According to DFT (r2SCAN), AlMg2NaSeS3 (space group No. 8) (+2% isotropic strain within the (010) plane) (remark: doubtful) has a hole mass (harmonic mean over directions) of 1.906 m_e.
At the DFT-PBEsol level, Na2H4InO4Br (space group No. 129) (remark: doubtful) shows a hole mass (harmonic mean over directions) of 7.292 m_e.
According to rVV10, C26H18Se2 (space group No. 2) (at p = 2 GPa) (remark: doubtful: the cell isn't fully relaxed) has a hole mass (harmonic mean over directions) of 3.094 m_e.
At the WC level, silver phosphide (Ag3P) (space group No. 221) shows a hole mass (harmonic mean over directions) of 0.610 m_e, an elastic constant C11 of 140.9 GPa, an elastic constant C12 of 11.70 GPa and an elastic constant C44 of -1.64 GPa.
According to rev-vdW-DF2, trigonal Ge2Bi2Te5 (-0.8% isotropic strain within the (0001) plane) has a hole mass (harmonic mean over directions) of 0.090 m_e, an energy relative to the unstrained cell of 0.953 meV/atom and a mean in-plane stress, positive in tension of -0.589 GPa.
According to HSE06+D3, fcc argon (remark: doubtful) has a hole mass (harmonic mean over directions) of 3.732 m_e.
According to vdW-DF-cx, Y4S3O4 (space group Amm2) (at 1.5 GPa) has a hole mass (harmonic mean over directions) of 0.890 m_e.
According to mTASK, ilmenite-type magnesium metagermanate (uniaxial strain ε = +1% along [0001]) has a hole mass (harmonic mean over directions) of 1.652 m_e.
According to TASK, InAgP2SeS5 (space group No. 1) has a hole mass (harmonic mean over directions) of 1.131 m_e.
At the DFT-PBEsol level, YTaN2O (space group Pmc21) (at 20 GPa) shows a hole mass (harmonic mean over directions) of 0.618 m_e.
According to DFT (r2SCAN), aluminum telluride (Al2Te3) (space group No. 109) has a hole mass (harmonic mean over directions) of 0.454 m_e, a shear modulus (Hill average) of 13.12 GPa, a Young's modulus (Hill average) of 32.49 GPa, an elastic constant C11 of 54.15 GPa and an elastic constant C12 of 10.92 GPa.
According to r2SCAN+D4, C8H4As2 (space group No. 14) has a hole mass (harmonic mean over directions) of 1.662 m_e.